Calculated properties

formula & symmetry & system & functional & remark & result & observed \\
\hline
MoW$_2$Se$_3$Te$_3$ & P3m1, #156 & - & HSE & doubtful: it includes the strain energy of another functional's geometry & energy of formation -0.15 eV/atom & - \\
Pb$_3$SSe$_2$ & P$\bar{3}$m1, #164 & - & LDA & - & bulk modulus 60 GPa & - \\
CsGeSbI$_6$ & P312, #149 & - & HSE & - & computed band gap 3.05 eV & - \\
CaFeRhP$_2$ & F222, #22 & F222 site ordering & r2SCAN-L & doubtful: it includes the strain energy of another functional's geometry & energy relative to the I-4m2 order -30.16 meV/atom & - \\
NaCl-type SrO & - & (110) biaxial strain, ε = +2% & optB86b-vdW & - & mean electron mass 0.52 m_e & unstrained SrO (Fm-3m): electron mass 0.77 m_e (polaron, Hall mobility) \\
Ba2CoZnO2S2 & P3m1 & +3.6% biaxial strain in the (0001) plane & GGA-PBEsol & - & volume 21.0 Å³/atom & - \\
GdAu$_2$Si$_2$ & P4/nmm, #129 & - & HSE & - & density of states within about 0.2 eV of the Fermi level 0.236 states/eV per atom; spin polarisation near the Fermi level 5.62 %; largest spin moment on one atom 7.097 μB & - \\
PbMg$_4$Se$_2$Te$_3$ & I$\bar{4}$m2, #119 & - & r²SCAN & - & energy of formation -1.02 eV/atom & - \\
Cu$_6$Hf$_2$TiAs$_6$ & P$\bar{3}$1m, #162 & - & r²SCAN & - & computed band gap 0.00 eV & - \\
Ta$_4$B$_3$P & R$\bar{3}$m, #166 & - & HSE & - & energy of formation -0.75 eV/atom & - \\
CdSe & R-3m & on the lattice of CdTe & rev-vdW-DF2 & - & hole mass (harmonic mean over directions) 0.981 m_e; shear modulus (Hill average) 4.95 GPa; Young's modulus (Hill average) 11.64 GPa; elastic constant C11 40.25 GPa; elastic constant C12 12.05 GPa & unstrained CdSe (P63mc): hole mass 0.6 m_e, shear modulus 15 GPa (polycrystal, 298 K), Young's modulus 50 GPa \\
Mg$_2$PbF$_6$ & P$\bar{3}$1m, #162 & - & r²SCAN & - & volume 13.8 Å³/atom & - \\
CoCs$_5$SeO$_2$ & #123 & - & GGA-PBEsol & - & volume 34.7 Å³/atom & - \\
Cd$_2$Zn$_2$S$_3$Se & R3m, #160 & - & Stillinger-Weber (force field) & - & bulk modulus 71 GPa & - \\
Yb$_2$PdPtSb$_2$ & P$\bar{4}$m2, #115 & - & GGA-PBEsol & - & Poisson's ratio (Hill average) 0.320; longitudinal speed of sound in a polycrystal 3.627 km/s; transverse speed of sound in a polycrystal 1.864 km/s; elastic Debye temperature 218.4 K & - \\
V3Zn & Pm-3m & - & AM05 & - & density of states within about 0.2 eV of the Fermi level 1.554 states/eV per atom; mean Fermi velocity 2.435 10⁵ m/s; spin polarisation near the Fermi level -2.22 %; largest spin moment on one atom 0.106 μB & - \\
Cs$_2$K$_2$Mg$_4$Sb$_3$As & I4mm, #107 & - & LDA & - & mean electron mass 0.16 m_e & - \\
Ga$_3$Al$_3$P$_4$Sb$_2$ & P3m1, #156 & at the lattice parameters of Ga$_3$Al$_3$P$_4$As$_2$ & GGA-PBEsol & - & elastic constant C44 30.53 GPa; Poisson's ratio (Hill average) 0.344; longitudinal speed of sound in a polycrystal 5.703 km/s; transverse speed of sound in a polycrystal 2.782 km/s; elastic Debye temperature 336.7 K & - \\
Pb4HgO5 & I4/m & - & PBEsol+SOC & doubtful & hole mass (harmonic mean over directions) 0.516 m_e & - \\
Sc$_2$Mg$_3$Ge & Pm, #6 & - & PET-OMat-S (machine-learned potential) & - & bulk modulus 50 GPa & - \\
AgSnSb & P3m1 & -0.5% biaxial strain in the (0001) plane & PET-OMAD-S (machine-learned potential) & - & volume 24.3 Å³/atom & - \\
FrRbNaSb & P$\bar{3}$m1, #164 & - & r²SCAN & - & energy of formation -0.53 eV/atom & - \\
Ta$_2$CoCu & I4/mmm, #139 & - & PET-OMat-S (machine-learned potential) & - & elastic constant C44 91.58 GPa; Poisson's ratio (Hill average) 0.356 & - \\
HfGeN$_2$O & Cc, #9 & (001) biaxial strain, ε = -1.5% & evGW0@PBEsol & - & computed band gap 5.04 eV & - \\
Re$_3$FeCo$_4$ & I4/mmm, #139 & - & MACE-MPA-0 (machine-learned potential) & - & elastic Debye temperature 457.6 K & - \\
ZrVS$_2$Se$_2$ & P$\bar{3}$m1, #164 & (0001) biaxial strain, ε = -1% & rev-vdW-DF2 & - & volume 20.8 Å³/atom & - \\
CS2 & Pnma & - & LDA & - & hole mass (harmonic mean over directions) 2.238 m_e & - \\
C8H18N2Te4 & C2/m & at 0.5 GPa & rVV10 & - & hole mass (harmonic mean over directions) 2.825 m_e & - \\
Al2Te5 & Cmc21 & on the lattice of In2Te5 & HSE & - & computed smallest direct gap 1.619 eV & - \\
YLuN2 & P-3m1 & - & r²SCAN & - & lattice constant a 3.411 Å; lattice constant c 16.71 Å; density 8.634 g/cm³; mean distance to the nearest neighbour 2.409 Å; shortest distance from Lu to its first shell of neighbours 2.394 Å; longest distance from Lu to its first shell of neighbours 2.395 Å & - \\
C$_6$H$_4$INO$_2$ & P$\bar{1}$, #2 & pressurized to 1.5 GPa & HSE06+D3 & - & computed band gap 3.37 eV & - \\
delafossite AgAlO$_2$ & R$\bar{3}$m, #166 & uniaxial [11$\bar{2}$0] strain of +1.5%, laterally clamped & GGA-PBEsol & doubtful & hole mass (harmonic mean over directions) 1.145 m_e & - \\